At the DFT-LDA level, Ti3Zr2Si4 (P21/c) shows a computed VBM–CBM gap of 0.00 eV.
According to DFT (PBEsol), Ag on the Au site (next to 8 Au, 3 In and 1 Pd) in In2Au3Pd (C2/m) (1 in every 18 substituted) has a N(E) within ~0.4 eV of EF of 0.312 states/eV per atom.
At the PBEsol+SOC level, the (100) face of MnSmSi (P4/nmm) (5.9 Å slab) shows a N(E) within ~0.2 eV of EF of 3.667 states/eV per atom, a largest local spin magnetic moment μ_spin of 5.515 Bohr magnetons and a highest atom-resolved orbital moment mL in absolute value of 1.965 Bohr magnetons.
According to vdW-DF-C09, a neutral Hf vacancy (site 3 of 3) in Hf3TaS7Se (P3m1) (36-atom cell, from the pure elements) (remark: doubtful: it includes the strain energy of another functional's geometry) has a defect formation enthalpy ΔHf of 6.86 eV.
According to DFT-LDA, Nb2ScB6 (P6/mmm) has a N(E) within ~0.2 eV of EF of 0.221 states/eV per atom.
According to DFT (r2SCAN), Sb substituting for Se (site 2 of 3) in Y3CuSiSe7 (P63) (1 in 14) has an a-axis lattice constant of 10.39 Å, a unit-cell edge length c of 6.037 Å, a mean dopant–nearest-neighbour distance of 2.501 Å and a ΔV_atom/V_atom of 1.545 %.
According to DFT (r2SCAN), the (010) surface of Li2S (Pnma) (3.8 Å film) has a γ_surf of 0.48 J/m^2.
According to hybrid DFT (HSE06), Rh on the Zn site in chalcopyrite ZnGeP2 (Rh doping level: 10%) has a computed HOMO-LUMO gap of 0.000 eV.